Relaxed structures from a DFT study of Al on Si's site at the Si core of the basal 90° Shockley partial in SiC (P63mc)

They can include metastable forms and reference structures, such as a clean host or a free molecule. Learned potentials proposed many of the starting structures, and made any amorphous part.

The defect in the dipole's cell (AlC448Si447, charge -1), relaxed in r2SCAN:
896
Lattice="19.5304 -20.1947 -1.4829 17.7455 20.1947 1.5496 0 0 12.3107" pbc="T T T"
C 7.011 -2.979 -0.085
Si 5.333 -2.254 -0.104
C 19.105 -17.97 -0.034
Si 20.901 -17.346 -0.035
C 20.985 -15.452 -0.011
C 15.692 -15.422 -0.013
Si 17.463 -14.801 -0.008
Si 22.776 -14.827 -0.004
C 17.501 -12.907 0.013
C 22.815 -12.922 0.022
Si 15.738 -12.274 0.015
Si 21.042 -12.287 0.021
Si 26.389 -12.314 0.045
C 10.429 -10.414 0.023
C 15.737 -10.394 0.033
C 21.052 -10.392 0.039
Si 13.963 -9.778 0.033
Si 19.272 -9.76 0.04
Si 24.619 -9.747 0.049
C 8.648 -7.951 0.004
Si 10.42 -7.357 0.037
C 31.81 -5.314 0.03
Si 6.934 -4.853 -0.033
Si 28.175 -4.568 0.038
C 33.732 -2.808 -0.004
C 28.162 -2.602 0.004
Si 31.959 -2.144 -0.015
C 26.399 -10.397 0.051
C 13.941 -7.899 0.051
C 19.249 -7.864 0.06
C 24.614 -7.833 0.063
C 29.972 -7.824 0.053
Si 15.696 -7.258 0.06
Si 21.022 -7.23 0.065
Si 26.398 -7.175 0.065
C 10.412 -5.507 0.061
C 15.644 -5.374 0.084
C 20.966 -5.34 0.085
C 26.381 -5.259 0.077
Si 12.138 -4.819 0.084
Si 17.392 -4.727 0.089
Si 22.737 -4.692 0.091
C 12.083 -2.933 0.132
C 17.276 -2.834 0.112
C 22.617 -2.801 0.118
Si 15.482 -2.218 0.123
Si 20.794 -2.186 0.114
Si 26.201 -2.07 0.116
C 20.57 -0.303 0.131
Si 18.77 0.322 0.124
Si 10.32 -2.407 0.156
C 15.253 -0.333 0.15
C 25.795 -0.261 0.216
Si 13.427 0.279 0.197
Si 24.047 0.357 0.172
C 9.896 -0.574 0.452
C 8.309 -0.558 1.1
C 29.575 -0.179 1.337
C 4.437 -2.876 1.447
Si 7.89 -2.392 1.441
C 2.932 -0.318 1.411
Si 4.759 0.292 1.364
Si 31.379 0.395 1.442
C 4.939 2.183 1.429
Si 6.778 2.768 1.438
Si 18.245 -17.333 1.508
C 23.658 -15.472 1.531
C 18.331 -15.44 1.528
Si 14.837 -14.771 1.531
Si 20.111 -14.812 1.532
Si 7.767 -7.351 1.537
C 7.779 -5.495 1.52
C 30.991 -2.751 1.535
Si 2.713 -2.214 1.45
Si 34.667 -2.183 1.528
Si 29.188 -2.037 1.514
C 34.881 -0.29 1.492
Si 36.682 0.333 1.502
C 31.587 2.281 1.504
Si 33.358 2.882 1.515
Si 28.165 3.018 1.538
C 6.821 4.676 1.494
C 28.19 4.877 1.543
Si 29.952 5.455 1.543
Si 10.429 10.441 1.544
C 15.8 12.31 1.531
C 21.099 12.283 1.533
Si 17.584 12.932 1.527
Si 22.871 12.886 1.534
Si 12.24 12.978 1.53
C 17.644 14.825 1.506
C 22.908 14.763 1.51
Si 14.095 15.489 1.505
Si 19.434 15.452 1.5
C 19.554 17.349 1.469
Si 17.81 17.996 1.471
C 14.862 -12.888 1.551
C 20.152 -12.913 1.555
C 25.489 -12.946 1.577
Si 13.094 -12.271 1.552
Si 18.384 -12.282 1.556
Si 23.713 -12.295 1.567
C 13.089 -10.403 1.568
C 18.389 -10.394 1.575
C 23.725 -10.391 1.583
Si 11.313 -9.807 1.565
Si 16.613 -9.764 1.576
Si 21.942 -9.755 1.583
Si 27.291 -9.745 1.594
C 11.302 -7.944 1.576
C 16.588 -7.874 1.596
C 21.926 -7.853 1.601
C 27.295 -7.82 1.6
Si 13.054 -7.298 1.592
Si 18.352 -7.242 1.602
Si 23.706 -7.209 1.606
Si 29.077 -7.165 1.59
C 13.018 -5.423 1.619
C 18.294 -5.355 1.624
C 23.662 -5.315 1.625
C 29.089 -5.234 1.579
Si 9.542 -4.918 1.601
Si 14.752 -4.752 1.628
Si 20.054 -4.713 1.629
Si 30.918 -4.652 1.566
Si 25.443 -4.644 1.628
C 10.51 2.085 1.648
C 15.938 2.202 1.648
C 21.249 2.229 1.64
C 26.442 2.444 1.618
Si 12.304 2.769 1.646
Si 17.703 2.836 1.637
Si 22.995 2.868 1.639
C 12.237 4.673 1.603
C 17.615 4.726 1.608
C 22.923 4.758 1.605
Si 8.627 5.288 1.56
Si 14.022 5.332 1.602
Si 19.382 5.363 1.604
Si 24.668 5.427 1.592
C 8.636 7.219 1.555
C 13.992 7.24 1.578
C 19.34 7.258 1.581
C 24.643 7.302 1.575
C 29.959 7.326 1.56
Si 12.204 7.866 1.569
Si 17.56 7.879 1.577
Si 22.871 7.892 1.577
Si 28.181 7.92 1.563
C 12.206 9.779 1.551
C 17.55 9.771 1.556
C 22.856 9.766 1.561
Si 15.776 10.408 1.551
Si 21.089 10.396 1.555
Si 26.398 10.379 1.565
C 9.557 -3.087 1.666
C 14.65 -2.859 1.66
C 19.933 -2.821 1.651
C 25.343 -2.755 1.661
Si 12.867 -2.26 1.68
Si 18.126 -2.201 1.653
Si 23.488 -2.154 1.662
C 17.917 -0.316 1.666
C 23.209 -0.28 1.705
Si 16.107 0.309 1.68
Si 21.42 0.336 1.673
C 12.576 -0.377 1.763
Si 10.705 0.186 1.891
Al 26.598 0.513 1.872
Si 7.492 0.207 2.747
C 5.62 -0.36 2.875
Si 28.82 0.557 2.925
C 19.106 -17.969 3.044
Si 20.902 -17.346 3.043
Si 6.934 -4.853 3.044
C 7.011 -2.979 2.993
Si 5.333 -2.254 2.974
C 32.236 -0.259 2.983
Si 2.072 0.321 2.959
Si 34.032 0.35 3.024
C 7.686 2.105 2.967
C 2.242 2.213 2.982
Si 4.056 2.826 2.976
Si 5.93 5.333 3.034
C 14.975 14.842 3.046
C 20.289 14.807 3.044
Si 22.07 15.422 3.04
Si 16.777 15.466 3.041
C 16.895 17.364 3.015
C 20.985 -15.451 3.067
C 15.695 -15.421 3.066
Si 17.465 -14.8 3.071
Si 22.777 -14.827 3.074
C 17.502 -12.907 3.092
C 22.815 -12.922 3.1
Si 15.738 -12.274 3.093
Si 21.042 -12.287 3.098
Si 26.389 -12.314 3.123
C 10.429 -10.414 3.101
C 15.737 -10.394 3.111
C 21.052 -10.392 3.117
C 26.399 -10.397 3.129
Si 13.963 -9.778 3.111
Si 19.272 -9.76 3.118
Si 24.619 -9.747 3.126
C 8.648 -7.951 3.082
C 13.941 -7.899 3.129
C 19.249 -7.864 3.137
C 24.615 -7.833 3.141
C 29.972 -7.824 3.129
Si 10.42 -7.357 3.115
Si 15.696 -7.258 3.138
Si 21.022 -7.23 3.143
Si 26.399 -7.175 3.143
C 10.412 -5.507 3.139
C 31.812 -5.316 3.105
Si 28.176 -4.566 3.119
C 33.735 -2.81 3.072
C 28.164 -2.599 3.091
Si 31.963 -2.145 3.059
C 34.208 2.241 3.051
C 29.033 2.42 3.059
Si 9.545 2.693 3.139
Si 30.774 2.953 3.054
C 9.528 4.626 3.118
C 14.936 4.71 3.147
C 20.276 4.737 3.147
C 25.545 4.835 3.135
C 30.824 4.829 3.076
Si 11.321 5.297 3.132
Si 16.711 5.353 3.142
Si 22.035 5.378 3.14
Si 27.302 5.463 3.09
C 11.311 7.221 3.11
C 16.671 7.252 3.119
C 21.996 7.267 3.119
C 27.296 7.329 3.1
Si 9.531 7.867 3.094
Si 14.885 7.873 3.113
Si 20.222 7.881 3.116
Si 25.521 7.91 3.111
C 9.537 9.789 3.083
C 14.882 9.773 3.093
C 20.207 9.767 3.097
C 25.511 9.773 3.105
Si 13.105 10.418 3.087
Si 18.439 10.403 3.091
Si 23.738 10.384 3.097
C 13.126 12.329 3.07
C 18.457 12.299 3.07
C 23.739 12.259 3.078
Si 14.919 12.946 3.066
Si 20.234 12.918 3.068
C 15.644 -5.374 3.162
C 20.966 -5.34 3.163
C 26.381 -5.259 3.158
Si 12.138 -4.819 3.162
Si 17.392 -4.727 3.167
Si 22.738 -4.692 3.17
C 12.083 -2.933 3.209
C 17.276 -2.835 3.19
C 22.618 -2.8 3.198
Si 10.32 -2.407 3.233
Si 15.482 -2.218 3.201
Si 20.795 -2.186 3.193
Si 26.197 -2.073 3.216
C 15.253 -0.333 3.228
C 20.571 -0.303 3.211
Si 18.77 0.322 3.203
C 13.245 2.171 3.198
C 18.605 2.215 3.18
C 23.869 2.254 3.182
Si 15.02 2.818 3.182
Si 20.36 2.849 3.174
Si 25.583 2.961 3.151
Si 13.427 0.279 3.274
Si 24.046 0.351 3.266
C 25.771 -0.284 3.42
C 9.896 -0.574 3.53
C 8.309 -0.558 4.178
C 29.681 -0.2 4.435
Si 4.759 0.292 4.442
C 4.437 -2.876 4.525
Si 7.89 -2.392 4.519
Si 2.713 -2.214 4.528
C 2.932 -0.318 4.489
Si 31.434 0.386 4.526
C 4.939 2.183 4.507
Si 6.778 2.768 4.515
C 19.555 17.349 4.547
Si 17.81 17.996 4.548
C 18.008 19.892 4.522
Si 18.247 -17.333 4.587
C 23.658 -15.472 4.609
C 18.332 -15.44 4.606
Si 14.834 -14.777 4.607
Si 20.111 -14.812 4.61
C 14.859 -12.892 4.628
C 20.153 -12.913 4.633
Si 13.092 -12.272 4.629
Si 18.384 -12.283 4.634
Si 23.713 -12.295 4.645
C 13.089 -10.404 4.646
Si 11.313 -9.807 4.643
Si 7.767 -7.351 4.615
C 7.779 -5.494 4.598
Si 30.924 -4.658 4.643
C 31.005 -2.762 4.613
Si 34.668 -2.184 4.605
Si 29.214 -2.044 4.588
C 34.881 -0.29 4.569
Si 36.683 0.333 4.579
C 31.598 2.279 4.585
Si 33.364 2.884 4.595
Si 28.169 3.021 4.602
C 6.821 4.676 4.571
C 28.181 4.874 4.622
Si 8.627 5.288 4.638
Si 29.95 5.452 4.618
C 8.637 7.219 4.632
C 29.956 7.324 4.638
Si 12.204 7.866 4.647
Si 28.18 7.92 4.64
C 12.206 9.778 4.628
C 17.55 9.771 4.634
C 22.856 9.766 4.638
Si 10.429 10.441 4.621
Si 15.776 10.408 4.628
Si 21.089 10.396 4.632
Si 26.398 10.379 4.642
C 15.8 12.31 4.608
C 21.099 12.283 4.611
Si 17.584 12.932 4.605
Si 22.871 12.886 4.612
Si 12.24 12.978 4.606
C 17.644 14.825 4.583
C 22.908 14.763 4.588
Si 14.096 15.488 4.582
Si 19.434 15.452 4.578
C 25.489 -12.946 4.654
C 18.389 -10.394 4.653
C 23.725 -10.391 4.661
Si 16.614 -9.764 4.654
Si 21.942 -9.755 4.66
Si 27.291 -9.746 4.671
C 11.302 -7.944 4.654
C 16.588 -7.874 4.674
C 21.926 -7.854 4.678
C 27.296 -7.821 4.678
Si 13.054 -7.298 4.67
Si 18.352 -7.242 4.679
Si 23.705 -7.211 4.683
Si 29.079 -7.168 4.668
C 13.018 -5.423 4.696
C 18.293 -5.355 4.701
C 23.661 -5.318 4.703
C 29.093 -5.237 4.657
Si 9.542 -4.918 4.679
Si 14.752 -4.752 4.706
Si 20.053 -4.713 4.706
Si 25.442 -4.653 4.712
C 9.557 -3.087 4.743
C 14.65 -2.859 4.737
C 19.931 -2.821 4.729
Si 18.126 -2.201 4.73
Si 23.488 -2.154 4.742
C 17.916 -0.316 4.744
C 10.51 2.085 4.725
C 15.937 2.202 4.726
C 21.248 2.23 4.719
C 26.437 2.381 4.699
Si 12.304 2.769 4.724
Si 17.703 2.836 4.714
Si 22.994 2.871 4.711
C 12.237 4.673 4.681
C 17.615 4.726 4.686
C 22.922 4.76 4.684
Si 14.022 5.332 4.68
Si 19.382 5.363 4.681
Si 24.667 5.428 4.668
C 13.992 7.24 4.655
C 19.339 7.258 4.658
C 24.643 7.302 4.654
Si 17.56 7.879 4.654
Si 22.87 7.892 4.654
C 25.343 -2.772 4.754
Si 12.867 -2.26 4.758
C 12.576 -0.377 4.84
C 23.197 -0.279 4.797
Si 16.106 0.309 4.757
Si 21.414 0.337 4.757
Si 26.64 0.52 4.888
Si 10.705 0.186 4.969
Si 7.492 0.207 5.825
Si 28.84 0.54 5.898
C 5.62 -0.36 5.952
Si 2.073 0.321 6.037
C 7.685 2.105 6.045
C 19.107 -17.97 6.123
Si 20.902 -17.346 6.121
C 20.986 -15.452 6.145
C 15.691 -15.423 6.143
Si 17.463 -14.802 6.148
Si 6.934 -4.853 6.122
C 7.011 -2.979 6.071
Si 5.332 -2.254 6.051
Si 31.971 -2.147 6.138
C 32.26 -0.263 6.075
Si 34.045 0.349 6.11
C 2.242 2.213 6.06
C 34.212 2.24 6.131
C 29.011 2.394 6.126
Si 4.056 2.826 6.054
Si 30.767 2.942 6.127
Si 5.931 5.333 6.111
C 13.126 12.329 6.148
C 18.457 12.299 6.147
Si 14.919 12.946 6.143
Si 20.234 12.918 6.145
C 14.976 14.841 6.123
C 20.289 14.807 6.122
Si 22.07 15.422 6.118
Si 16.777 15.466 6.118
C 16.896 17.363 6.093
Si 22.777 -14.827 6.151
C 17.501 -12.907 6.169
C 22.816 -12.922 6.178
Si 15.736 -12.276 6.17
Si 21.042 -12.287 6.176
Si 26.389 -12.314 6.201
C 10.429 -10.415 6.179
C 15.737 -10.396 6.188
C 21.052 -10.392 6.195
C 26.399 -10.398 6.207
Si 13.963 -9.779 6.188
Si 19.272 -9.76 6.196
Si 24.619 -9.748 6.204
C 8.648 -7.951 6.16
C 13.941 -7.899 6.206
C 19.249 -7.864 6.215
C 24.615 -7.833 6.219
C 29.973 -7.826 6.207
Si 10.42 -7.357 6.192
Si 15.696 -7.258 6.215
Si 21.022 -7.231 6.22
Si 26.4 -7.179 6.222
C 10.412 -5.507 6.216
C 15.643 -5.374 6.24
C 20.966 -5.341 6.241
C 26.385 -5.265 6.237
C 31.814 -5.318 6.185
Si 12.138 -4.819 6.239
Si 17.391 -4.727 6.244
Si 22.736 -4.693 6.247
Si 28.18 -4.573 6.193
C 33.74 -2.813 6.151
C 28.173 -2.604 6.162
Si 9.545 2.693 6.216
Si 25.578 2.959 6.235
C 9.528 4.626 6.195
C 14.935 4.71 6.225
C 20.275 4.737 6.225
C 25.548 4.828 6.208
C 30.815 4.818 6.153
Si 11.321 5.297 6.21
Si 16.711 5.353 6.22
Si 22.033 5.378 6.217
Si 27.301 5.465 6.168
C 11.311 7.22 6.188
C 16.671 7.252 6.196
C 21.995 7.267 6.196
C 27.295 7.328 6.178
Si 9.531 7.867 6.172
Si 14.885 7.873 6.191
Si 20.221 7.882 6.194
Si 25.52 7.911 6.188
C 9.537 9.788 6.161
C 14.882 9.773 6.17
C 20.207 9.767 6.174
C 25.511 9.774 6.182
Si 13.105 10.418 6.164
Si 18.438 10.403 6.169
Si 23.738 10.385 6.174
C 23.739 12.259 6.156
C 12.083 -2.933 6.287
C 17.275 -2.835 6.267
C 22.614 -2.802 6.275
Si 10.32 -2.407 6.311
Si 15.481 -2.218 6.278
Si 20.791 -2.187 6.271
Si 26.221 -2.071 6.279
C 15.252 -0.333 6.305
C 20.565 -0.304 6.29
Si 18.767 0.322 6.282
Si 24.056 0.366 6.333
C 13.245 2.171 6.276
C 18.604 2.215 6.257
C 23.869 2.259 6.259
Si 15.02 2.818 6.259
Si 20.359 2.85 6.252
C 25.857 -0.214 6.43
Si 13.427 0.279 6.352
C 9.896 -0.574 6.607
C 8.309 -0.558 7.255
C 29.631 -0.195 7.478
Si 4.759 0.292 7.52
C 4.437 -2.876 7.602
Si 7.89 -2.392 7.596
Si 2.713 -2.214 7.606
C 2.931 -0.318 7.567
Si 31.416 0.385 7.591
C 4.939 2.183 7.585
Si 6.778 2.768 7.593
C 6.821 4.676 7.649
C 19.555 17.349 7.624
Si 17.81 17.996 7.626
C 18.008 19.892 7.6
Si 18.245 -17.333 7.664
C 23.658 -15.472 7.686
C 18.33 -15.441 7.683
Si 14.832 -14.777 7.685
Si 20.111 -14.813 7.687
C 14.858 -12.893 7.706
C 20.152 -12.914 7.71
C 25.489 -12.946 7.732
Si 13.091 -12.272 7.707
Si 18.383 -12.283 7.711
Si 23.713 -12.295 7.722
C 13.088 -10.405 7.723
C 18.389 -10.394 7.73
C 23.725 -10.391 7.738
Si 11.313 -9.807 7.721
Si 16.613 -9.764 7.731
Si 21.942 -9.755 7.738
Si 27.292 -9.747 7.749
C 11.302 -7.944 7.731
Si 7.767 -7.351 7.692
Si 13.053 -7.298 7.747
Si 29.079 -7.169 7.746
C 7.779 -5.494 7.676
C 29.093 -5.237 7.734
Si 30.924 -4.658 7.72
C 31.002 -2.759 7.689
Si 34.671 -2.185 7.684
Si 29.208 -2.048 7.662
C 34.888 -0.291 7.653
Si 36.686 0.333 7.66
C 31.59 2.276 7.659
Si 33.361 2.882 7.67
Si 28.167 3.018 7.681
C 28.18 4.87 7.697
Si 8.627 5.288 7.716
Si 24.667 5.426 7.745
Si 29.948 5.45 7.695
C 8.637 7.219 7.71
C 13.992 7.24 7.733
C 19.339 7.258 7.736
C 24.643 7.3 7.73
C 29.955 7.321 7.715
Si 12.205 7.865 7.724
Si 17.56 7.879 7.732
Si 22.87 7.891 7.731
Si 28.179 7.92 7.718
C 12.207 9.778 7.706
C 17.55 9.771 7.711
C 22.856 9.766 7.716
Si 10.429 10.44 7.699
Si 15.776 10.408 7.706
Si 21.089 10.395 7.71
Si 26.398 10.38 7.72
C 15.799 12.31 7.686
C 21.099 12.283 7.688
Si 17.584 12.932 7.682
Si 22.871 12.886 7.689
Si 12.241 12.976 7.685
C 17.644 14.824 7.661
C 22.908 14.764 7.666
Si 14.099 15.486 7.66
Si 19.434 15.452 7.656
C 16.587 -7.875 7.751
C 21.927 -7.852 7.756
C 27.297 -7.823 7.756
Si 18.351 -7.242 7.757
Si 23.707 -7.209 7.761
C 13.018 -5.423 7.774
C 18.293 -5.355 7.779
C 23.664 -5.313 7.779
Si 9.542 -4.918 7.757
Si 14.752 -4.752 7.783
Si 20.052 -4.713 7.784
Si 25.446 -4.645 7.782
C 9.557 -3.087 7.821
C 14.65 -2.859 7.815
C 19.929 -2.822 7.806
C 25.349 -2.748 7.816
Si 12.867 -2.26 7.836
Si 18.124 -2.201 7.808
Si 23.486 -2.157 7.816
C 17.913 -0.316 7.821
Si 16.104 0.309 7.835
Si 21.419 0.336 7.828
C 10.51 2.085 7.803
C 15.937 2.202 7.803
C 21.249 2.229 7.795
C 26.431 2.39 7.785
Si 12.304 2.769 7.802
Si 17.702 2.837 7.792
Si 22.992 2.873 7.791
C 12.237 4.672 7.759
C 17.614 4.726 7.764
C 22.922 4.76 7.76
Si 14.022 5.332 7.757
Si 19.381 5.364 7.759
C 12.576 -0.377 7.918
C 23.218 -0.28 7.861
Si 10.705 0.186 8.046
Si 26.623 0.541 8.013
Si 7.492 0.207 8.902
C 5.62 -0.36 9.03
Si 28.829 0.548 8.972
C 7.011 -2.979 9.148
Si 5.333 -2.254 9.129
C 32.24 -0.262 9.146
Si 2.073 0.321 9.116
C 7.686 2.105 9.122
C 2.243 2.212 9.138
Si 4.056 2.826 9.132
C 19.104 -17.97 9.2
Si 20.901 -17.346 9.199
C 20.985 -15.452 9.223
C 15.691 -15.424 9.22
Si 17.463 -14.802 9.225
Si 22.777 -14.827 9.229
C 17.5 -12.908 9.246
Si 15.737 -12.276 9.248
C 8.648 -7.951 9.237
Si 6.934 -4.853 9.2
C 33.737 -2.811 9.228
C 28.169 -2.603 9.237
Si 31.966 -2.148 9.216
Si 34.035 0.349 9.185
C 34.208 2.24 9.207
C 29.009 2.396 9.201
Si 30.766 2.942 9.204
C 30.813 4.818 9.23
Si 5.931 5.333 9.189
Si 27.301 5.464 9.246
Si 9.531 7.866 9.25
C 9.538 9.788 9.239
C 14.882 9.772 9.248
Si 13.105 10.418 9.242
Si 18.438 10.403 9.247
C 13.127 12.329 9.226
C 18.457 12.299 9.225
C 23.739 12.259 9.233
Si 14.919 12.945 9.222
Si 20.234 12.918 9.223
C 14.976 14.841 9.202
C 20.289 14.807 9.2
Si 22.069 15.421 9.196
Si 16.778 15.466 9.197
C 16.897 17.363 9.171
C 22.815 -12.922 9.255
Si 21.042 -12.287 9.254
Si 26.389 -12.314 9.279
C 10.429 -10.415 9.256
C 15.737 -10.396 9.266
C 21.052 -10.392 9.272
C 26.399 -10.398 9.285
Si 13.963 -9.778 9.266
Si 19.272 -9.76 9.273
Si 24.619 -9.748 9.282
C 13.941 -7.899 9.284
C 19.249 -7.864 9.293
C 24.615 -7.833 9.296
C 29.973 -7.825 9.286
Si 10.42 -7.357 9.27
Si 15.696 -7.258 9.293
Si 21.022 -7.231 9.298
Si 26.4 -7.178 9.297
C 10.412 -5.507 9.294
C 15.643 -5.374 9.317
C 20.966 -5.341 9.318
C 26.384 -5.262 9.309
C 31.813 -5.316 9.263
Si 12.138 -4.819 9.317
Si 17.391 -4.727 9.322
Si 22.736 -4.693 9.324
Si 28.178 -4.573 9.27
C 17.275 -2.835 9.346
C 22.615 -2.802 9.35
Si 20.791 -2.187 9.346
C 18.605 2.215 9.334
C 23.866 2.259 9.337
Si 9.545 2.693 9.294
Si 15.02 2.818 9.337
Si 20.36 2.85 9.33
Si 25.572 2.967 9.323
C 9.528 4.626 9.273
C 14.936 4.71 9.302
C 20.276 4.737 9.302
C 25.545 4.833 9.285
Si 11.321 5.297 9.288
Si 16.711 5.353 9.298
Si 22.033 5.379 9.296
C 11.311 7.22 9.265
C 16.671 7.252 9.274
C 21.996 7.267 9.274
C 27.295 7.328 9.255
Si 14.885 7.873 9.269
Si 20.221 7.882 9.271
Si 25.52 7.911 9.265
C 20.207 9.767 9.252
C 25.511 9.774 9.259
Si 23.738 10.385 9.252
C 12.083 -2.933 9.365
Si 10.32 -2.407 9.389
Si 15.481 -2.218 9.356
Si 26.218 -2.073 9.357
C 15.252 -0.333 9.384
C 20.568 -0.304 9.362
Si 13.427 0.279 9.43
Si 18.768 0.322 9.356
Si 24.045 0.366 9.414
C 13.245 2.171 9.353
C 25.84 -0.219 9.503
C 9.896 -0.574 9.685
C 8.309 -0.558 10.333
C 2.933 -0.318 10.645
C 29.616 -0.193 10.552
Si 4.759 0.292 10.598
Si 18.243 -17.333 10.741
C 4.437 -2.876 10.68
Si 7.89 -2.392 10.674
Si 2.713 -2.214 10.684
Si 29.202 -2.048 10.742
C 34.878 -0.29 10.73
Si 36.681 0.333 10.737
Si 31.404 0.387 10.67
C 4.939 2.183 10.662
C 31.587 2.277 10.736
Si 6.778 2.768 10.671
Si 33.358 2.882 10.748
C 6.821 4.676 10.727
C 17.644 14.825 10.739
C 22.908 14.763 10.743
Si 14.098 15.487 10.738
Si 19.434 15.452 10.734
C 19.555 17.349 10.703
Si 17.81 17.996 10.705
C 18.009 19.891 10.681
C 23.658 -15.472 10.764
C 18.33 -15.441 10.761
Si 14.833 -14.776 10.763
Si 20.11 -14.813 10.765
C 14.859 -12.892 10.783
C 20.152 -12.914 10.788
C 25.489 -12.946 10.81
Si 13.092 -12.271 10.785
Si 18.383 -12.283 10.789
Si 23.713 -12.295 10.8
C 13.089 -10.403 10.8
C 18.389 -10.394 10.808
C 23.725 -10.391 10.816
Si 11.313 -9.807 10.798
Si 16.613 -9.764 10.809
Si 21.942 -9.755 10.816
Si 27.291 -9.746 10.827
C 11.302 -7.944 10.809
C 16.588 -7.874 10.828
C 21.926 -7.853 10.834
C 27.296 -7.82 10.834
Si 7.767 -7.351 10.77
Si 13.053 -7.298 10.825
Si 18.352 -7.242 10.835
Si 23.705 -7.21 10.838
Si 29.078 -7.167 10.823
C 7.779 -5.495 10.753
C 29.091 -5.236 10.812
Si 9.542 -4.918 10.834
Si 30.921 -4.656 10.799
C 30.997 -2.757 10.767
Si 34.666 -2.184 10.762
Si 28.163 3.018 10.762
C 12.237 4.672 10.836
C 17.615 4.726 10.841
C 22.921 4.761 10.838
C 28.179 4.87 10.774
Si 8.627 5.288 10.794
Si 14.022 5.332 10.835
Si 19.382 5.363 10.837
Si 24.665 5.433 10.823
Si 29.947 5.45 10.774
C 8.637 7.219 10.788
C 13.992 7.24 10.811
C 19.339 7.258 10.814
C 24.642 7.305 10.806
C 29.955 7.322 10.793
Si 12.205 7.865 10.802
Si 17.56 7.879 10.81
Si 22.87 7.893 10.809
Si 28.18 7.92 10.796
C 12.207 9.778 10.784
C 17.55 9.771 10.789
C 22.856 9.767 10.794
Si 10.429 10.44 10.777
Si 15.776 10.408 10.784
Si 21.089 10.396 10.788
Si 26.397 10.379 10.797
C 15.8 12.31 10.764
C 21.099 12.284 10.766
Si 17.584 12.932 10.761
Si 22.871 12.886 10.767
Si 12.241 12.977 10.763
C 13.018 -5.424 10.852
C 18.293 -5.355 10.857
C 23.661 -5.316 10.857
Si 14.752 -4.752 10.861
Si 20.053 -4.713 10.861
Si 25.442 -4.65 10.856
C 9.557 -3.087 10.899
C 14.65 -2.859 10.893
C 19.931 -2.821 10.883
C 25.343 -2.763 10.883
Si 12.867 -2.26 10.913
Si 18.125 -2.201 10.885
Si 23.484 -2.156 10.892
C 17.916 -0.316 10.898
C 23.2 -0.28 10.932
Si 16.106 0.309 10.913
Si 21.414 0.337 10.903
C 10.51 2.085 10.881
C 15.938 2.202 10.881
C 21.248 2.23 10.873
C 26.428 2.39 10.861
Si 12.304 2.769 10.879
Si 17.703 2.836 10.87
Si 22.992 2.873 10.874
C 12.576 -0.377 10.996
Si 10.705 0.186 11.124
Si 26.604 0.536 11.099
Si 7.492 0.207 11.98
C 5.62 -0.36 12.108
Si 28.813 0.556 12.051
C 32.224 -0.258 12.227
Si 2.073 0.321 12.192
C 7.686 2.105 12.2
C 2.242 2.212 12.215
Si 4.056 2.826 12.209
C 16.895 17.364 12.249
Si 34.026 0.35 12.264
C 34.206 2.241 12.285
C 29.01 2.4 12.278
Si 30.764 2.945 12.283
C 30.815 4.821 12.307
Si 5.93 5.333 12.267
Si 27.302 5.464 12.327
C 11.311 7.22 12.343
C 27.296 7.329 12.333
Si 9.531 7.867 12.327
Si 14.885 7.873 12.347
Si 20.222 7.882 12.349
Si 25.52 7.91 12.343
C 9.537 9.788 12.316
C 14.882 9.773 12.326
C 20.207 9.767 12.33
C 25.511 9.773 12.337
Si 13.105 10.418 12.32
Si 18.439 10.403 12.324
Si 23.738 10.384 12.33
C 13.126 12.33 12.304
C 18.457 12.299 12.303
C 23.739 12.259 12.311
Si 14.919 12.946 12.3
Si 20.234 12.918 12.301
C 14.975 14.842 12.28
C 20.289 14.807 12.277
Si 22.07 15.422 12.273
Si 16.777 15.466 12.274
C 13.245 2.171 12.431
C 18.604 2.215 12.412
C 23.87 2.258 12.414
Si 9.545 2.693 12.372
Si 15.02 2.818 12.415
Si 20.36 2.849 12.408
Si 25.58 2.974 12.408
C 9.528 4.626 12.351
C 14.936 4.71 12.38
C 20.276 4.737 12.38
C 25.543 4.843 12.357
Si 11.321 5.297 12.365
Si 16.711 5.353 12.375
Si 22.035 5.378 12.374
C 16.671 7.252 12.352
C 21.996 7.267 12.352
C 18.008 19.892 13.756
